First-principles data

Compound; Symmetry; Theory; Remark; Result
orthorhombic BeGa2GeN4; Pmn21; HSE06; -; "computed smallest direct gap 4.00 eV; computed fundamental gap including spin–orbit effects 4.00 eV"
monoclinic Zr9O10; C2; r2SCAN; -; average volume per atom 12.5 Å³ per atom
Co2FeAl(100) [Fm-3m]/lithium oxide (111) [Fm-3m]; -; r2SCAN+rVV10; -; "shortest interatomic distance across the interface 2.34 angstrom; interfacial dipole shift 2.63 eV"
molybdenum disulfide (0001) [R3m]/Al4SiC4(10-10) [P63mc]; -; r2SCAN+rVV10; -; "interface separation energy 0.910 J m⁻²; shortest interatomic distance across the interface 1.79 angstrom; interfacial dipole shift 0.875 eV"
Fm-3m Cu(110) on F-43m BP(110); -; r2SCAN+rVV10 with HSE06 band edges; this method failed a lab check: a barrier's change between two metals on one substrate; "Schottky barrier height for electrons 1.17 eV; Schottky barrier height for holes 0.781 eV"
potassium oxide (111) [Fm-3m]/lithium oxide (111) [Fm-3m]; -; r2SCAN+rVV10; -; "interface separation energy 0.181 J m⁻²; shortest interatomic distance across the interface 2.59 angstrom; interfacial dipole shift -0.168 eV"
Al(Ti) alloy at 600 K; -; r2SCAN; -; volume change per solute atom 0.867 Å3
sodium(110) [Im-3m]/germanium(100) [Fd-3m], coincidence cell 3; -; r2SCAN+rVV10 with HSE06 band edges; this method failed a lab check: a barrier's change between two metals on one substrate; "Schottky barrier height for electrons 0.639 eV; Schottky barrier height for holes 0.0316 eV"